First-principles data

| Crystal | Symmetry | Functional | HSE06 single-axis weight of the spin polarisation at the bottom of the conduction band [%] | CB-edge spin splitting Δ_c from HSE06 [meV] | E_g (HSE06+SOC) [eV] | Valence-band-edge spin splitting calculated with HSE06 [meV] | Linear-in-k spin-splitting parameter of the conduction band edge from HSE06 [eV Å] | HSE06 overall share of conduction-band-edge spins along a single axis [%] |
|---|---|---|---|---|---|---|---|---|
| PbGeTeS | R3m | HSE06 with spin-orbit coupling | 73 | 70 | 0.59 | 349 | 1.51 | 53 |